- the transition state of the gas-phase ligand exchange Ir(cod)Cp + AlH3 → IrH(cod) + AlH2Cp, singlet path, step 1 of 2; cod: 1,5-cyclooctadiene: ωB97X-D3(BJ) r(Al–C) for the bond made in the reaction 2.32 Å, bond order (Mayer) of the Al–C bond formed on going from reactants to products 0.41
- bare (100) face of TiN, N atom (in C12H29N3Ta; bonded to C and Ta, and to Ti of the surface) of the adsorbed product of the step Ta(NtBu)(NEt2)3 → Ta(NtBu)(NEt2)2* + NEt2*, coverage 0.86 per nm²: PBEsol ΔSCF on r²SCAN+rVV10 geometries (remark: not checked against measurements; the product may have lower forms; the hole is probably overscreened in this small cell) core-level N 1s binding-energy shift (relative to N bonded to C and Ta in gaseous Ta(NtBu)(NEt2)3, after adding the adsorbate-free surface's work function) -1.26 eV
- gaseous ScCl3(SMe2), name: trichloro(dimethyl sulfide)scandium: binary-encounter-Bethe (BEB) theory on G0W0 levels//ωB97X-D3(BJ) (remark: not checked against measurements) σ_max (total electron-impact ionization) 23.6 Å², incident electron energy at maximum ionization cross section 69 eV
- hydroxylated monoclinic HfO2(-111), with 2.3 terminal OH and 2.3 bridging OH per nm², surface Hf atom (bonded to 6 O, and to Cl of the adsorbate; 2.0 Å below the adsorbate-free surface's top heavy atom; one of 3 alike) beside the adsorbed product of the step O-H* + WCl5 → O-WCl4* + HCl, coverage 0.76 per nm²: r²SCAN+rVV10 (remark: the product may have lower forms) minimum Hf–O bond length 2.00 Å, max. Hf-O bond distance 2.21 Å, r(Hf_surf–Cl_ads) 2.73 Å
- CO2 adsorbed on the Al/Ru-terminated RuAl(110) surface: r²SCAN+rVV10//rev-vdW-DF2 (remark: the same calculation in rev-vdW-DF2 missed its lab check on binding energies; the slab's lower magnetic state isn't used) Gibbs adsorption energy within the harmonic approximation at 200 °C and 10 Pa 0.31 eV, Gibbs adsorption energy within the harmonic approximation at 300 °C and 10 Pa 0.55 eV, Gibbs adsorption energy within the harmonic approximation at 400 °C and 10 Pa 0.78 eV
- slab model of the orthorhombic Pca21 ZrO2 (100) surface (free-standing, 6 cation layers), polar axis c, 1×2 cell, bare, doped with 2 Nd for Zr and 1 O vacancy per 51 Å² cell, dopants in the middle layers: r²SCAN+rVV10 (remark: not checked against measurements; the doped film is only metastable) average effective coordination number of Nd 7.25, average length of the bonds formed by neodymium 2.393 Å, average Bader charge on the neodymium atoms 2.16 e, minimum Nd–Nd separation 5.08 Å, smallest separation between neodymium and a vacant oxygen site 2.00 Å, mean Δ(bond vector) far from dopants 0.10 Å
- cubic cobalt disilicide (Fm-3m), Sb diffusion by exchange with a vacancy, on Si's site, paired with a vacancy of Si: RPBE on r²SCAN geometries (remark: the same calculation in r2SCAN missed its lab check; an upper bound) Q at fixed vacancy concentration 1.24 eV
- monoclinic IGZO (P2/m), (Vac_Ga + Zn_Ga) complex, with its cations ordered, net spin 3 μB at charge +1 and 2 μB at charge 0, in a metastable form at charge +1: DD-r²SCAN (remark: the same atoms are lower as another defect; from an extrapolated curve; such barriers missed their lab check, and real ones can be far lower) classical electron trapping barrier from configuration-coordinate potential energy curves, defect charge +1 before capture 0.56 eV, Marcus activation energy for electron capture by the defect in charge state +1 0.77 eV, classical barrier for hole capture at charge state 0 (configuration-coordinate diagram) 0.00 eV, Marcus barrier for hole capture in charge state 0 0.00 eV
- adsorbate-free Si(111)-2×2 surface with adatoms, band of the bend of SiH bonded to three Si (2 modes per cell) at the reacting site after the step SiH2Cl2(g) → SiHCl2* + H* (at an adatom and the nearest rest atom (bare Si and bare Si)), 1.5 nm² cell: rev-vdW-DF2 (remark: not checked against measurements; the product may have lower forms) infrared intensity I⊥ (per cell, field perpendicular to the surface plane) 0.0 km/mol
- amorphous InGaZnO_x (In/Ga/Zn molar ratio 3/1/1), O atom (bonded to 3 In and 1 Zn; 2.88 Å from the defect) at an O vacancy holding one H (charge -1; as H on metal; the missing O was bonded to 3 In and 1 Ga; nearest metals Ga at 1.6 Å, In at 1.8 Å, In at 2.3 Å, In at 2.7 Å and In at 3.4 Å): HSE06 on r²SCAN geometries (remark: such values missed their lab check; a learned potential made the glass; metals trap two of the electrons, and in HSE06 such forms are almost never as stable as charge +1) ¹⁷O quadrupole coupling C_Q (eQV_zz/h) 2.93 MHz
- wurtzite Al0.67Sc0.33N(0001) capacitor with short-circuited Mo(110) electrodes, 8 cation planes thick, ordered alloy with zigzag chains of the rarer cation, at +2% biaxial strain, bcc Mo strained to fit the film, abrupt single-domain model: PBEsol with a finer k-mesh on r²SCAN+rVV10 geometries (remark: the same calculation in HSE06 missed its lab check; the electrode is strained by up to 5.7%) electron SBH at the interface on the tail side of the polarization vector 0.58 eV, electron SBH at the interface on the head side of the polarization vector 0.80 eV, hole Schottky barrier height with polarization pointing away from the interface 1.79 eV, Schottky barrier for holes ΦBp (P toward the contact) 1.57 eV
- encounter complex for gas-phase conversion of MoH(O)2Cl and BH3 into MoH2(O)2 and BH2Cl by ligand exchange, singlet: ωB97M-V//ωB97X-D3(BJ) (remark: not checked against measurements) ΔH(298 K) relative to separated reactants -138.1 kJ/mol
- otherwise adsorbate-free AlAs(110), reaction Cl* + H* → HCl(g) (recombinative desorption) at two bonded surface atoms (Al-Cl and As-H), 1.36 nm² cell: transition-state theory on r²SCAN+rVV10 (remark: this method missed its lab check on barriers; the products lie above the transition state) decadic logarithm of the unimolecular rate constant in s⁻¹ for barrier crossing at 400 °C 2.5, decadic logarithm of the unimolecular rate constant in s⁻¹ for barrier crossing at 550 °C 4.4, decadic logarithm of the unimolecular rate constant in s⁻¹ for barrier crossing at 700 °C 5.8
- polar orthorhombic (Pca21) Hf0.5Zr0.5O2, (101) film at -3% biaxial strain, one quasi-random Hf16Zr16O64 cell, uniform polarization reversal through the tetragonal structure: DFT-r2SCAN (remark: not checked against measurements) ½ΔP on switching, c-axis component 58.0 μC/cm²
- tetragonal ordered Mg0.5Zn0.5Se (P-4m2), Ag_Zn, an ordered alloy, in the growth that favours it most, with chemical potentials relative to the elements of -0.15 eV for Ag and -1.59 eV for Zn: r²SCAN+rVV10 with HSE06 band edges (remark: not checked against measurements) formation energy (charge -1, Fermi level at VBM) 1.86 eV, formation energy with the Fermi level at midgap 0.39 eV
- alpha-cristobalite SiO2 (101) surface carrying 4.9 × 10¹⁴ single silanols/cm², band of the bend of OH bonded to Si (mixed with the Si-O stretch of OH bonded to Si; one mode per cell) at the reacting site before the step O-MoCl4* + N2H4 → O-MoCl3(NHNH2)* + HCl (earlier: MoCl5 binds at O-H and loses Cl as HCl), 1.6 nm² cell: DFT-PBEsol (remark: such values missed their lab check in r2SCAN+rVV10) band position (harmonic approximation) 892 cm-1
- amorphous InGaZnO_x (In/Ga/Zn molar ratio 2/1/3), H atom (of a hydroxyl; nearest O at 0.995 and 1.77 Å; its O has Zn at 2.00 Å (which has 4 O), Zn at 2.04 Å (4 O), In at 2.46 Å (6 O)) at interstitial H (charge +1; as a hydroxyl; nearest metals Zn at 2.5 Å, Zn at 2.5 Å, Zn at 2.6 Å, In at 2.7 Å and In at 3.2 Å): HSE06 on r²SCAN geometries (remark: such values missed their lab check, which had only other elements; a learned potential made the glass; includes a lasting rearrangement of the glass) C_Q (e²qQ/h) of ²H 0.208 MHz, electric field gradient asymmetry parameter 0.01
- monoclinic ZrO2 (P21/c), Cl on O's site next to Sc on Zr's site, charge 0, on the O site with 3 Zr at 2.05 to 2.16 Å: DFT-r2SCAN mean QTAIM charge q(O) of 2 atoms 5.0 Å from the centre of the defect -1.35 e, Bader charge on a single O atom at 5.4 Å from the defect centre -1.34 e
- a Ga vacancy near the interface of Al2O3 on GaN(0001), 0.8 Å into the GaN from interface 1, the Ga face, (0001), of GaN against Al2O3: HISS (remark: one site in one model; shallow levels aren't counted; the defect moves or rebonds away from this site; includes a wider rearrangement of the stack) stable charge state at the VBM of GaN 4 e, stable charge state at the CBM of GaN -3 e
- cubic molybdenum (Im-3m), (100) cleavage through a layer of substitutional Pt on Mo sites, 2.52 Pt per nm² or 1 per 4 primitive cells of the plane, neutral cell, cut between atomic planes 1.58 Å apart: DFT-r2SCAN (remark: r2SCAN probably overstates the clean faces' magnetism) maximum atomic moment m_max at a rigid cleavage opening of 2.2 Å 0.59 Bohr magnetons, max. atomic magnetic moment (rigid cleavage, fully separated) 0.64 Bohr magnetons
- In on Hf's site near the interface of amorphous HfO2 on amorphous InGa3Zn2O8, 1.8 Å into the amorphous HfO2 from interface 1, at a site bonded to 6 O: TASK (remark: one site in one model; involves a charge at which the stack's own anions bond to each other; the same calculation in HSE06 missed its lab check) effective electron correlation energy, U_eff, of the defect in charge state 0 -0.98 eV
- short-circuited capacitor of tetragonal P4mm PbZr0.5Ti0.5O3(001) with VN(001) electrodes, 17 cation planes thick, ending in (Zr,Ti)O2, ordered alloy, rock-salt VN strained to fit the film, abrupt single-domain model, at the interface that the polarization points away from: r²SCAN+rVV10 (remark: not checked against measurements) areal number density of film Ti to electrode N contacts 3.1 per nm², min. contact length (film Ti to electrode N) 2.27 Å, ⟨d⟩ of Ti(film)–N(electrode) contacts 2.27 Å, areal number density of film Ti to electrode V contacts 12.6 per nm², min. contact length (film Ti to electrode V) 3.10 Å, ⟨d⟩ of Ti(film)–V(electrode) contacts 3.10 Å
- zincblende gallium(III) arsenide, (Vac_As + N_As) complex, net spin 1 μB at charge 0 and 0 μB at charge -1, in a metastable form at charge 0: r²SCAN + one-dimensional multiphonon theory with HSE06 coupling (remark: one charge is never the lowest (negative U); one vibration describes it poorly; from an extrapolated curve; near or past the s-wave limit, so it only shows fast capture; such values missed their lab check badly, and real capture can be far faster) direct non-radiative multiphonon capture cross-section for holes at 300 K, defect initially in charge state -1 1.9e-13 cm²
- individual lead adatom on the surface of monolayer 1T-SnS2: rev-vdW-DF2 (remark: the same calculation in r2SCAN+rVV10 missed its lab check on metal adatoms) Ead, free-atom reference (negative for exothermic adsorption) -2.785 eV